Calculated properties

[revPBE+D3] LaSbS2Br2 (space group P21/c): formation energy = -1.4 eV atom⁻¹
[PBE] cubic UO2: formation energy = -3.2 eV atom⁻¹; vs lab value: formation enthalpy = -1086.5 kJ/mol (298 K)